{"compound": "Na2RuO6H6", "space_group": "No. 147", "system": "99Ru Mössbauer spectrum", "method": "r²SCAN+rVV10", "Ru IS vs. Ru metal [mm/s]": -0.25, "Ru Mössbauer quadrupole coupling constant e²qQ [mm/s]": -1.82, "V_zz(Ru) [×10²¹ V/m²]": -23.5, "asymmetry parameter of the electric field gradient at Ru": 0.02}
{"compound": "YLa2Sb3", "space_group": "No. 71", "method": "r²SCAN+rVV10", "occupation n_5p per Sb atom": 3.8, "barycentre of the filled part of the Sb 5p band referenced to the Fermi energy [eV]": -1.82}